{"formula": "Mn6BGe2", "sg": "P-62m", "case": "+1% uniaxial strain along [11-20]", "xc": "PBEsol+DMFT", "long-time d-shell moment in the paramagnet (maximum over sites) [μ_B]": 2.914, "largest instantaneous d-shell magnetic moment [μ_B]": 3.224}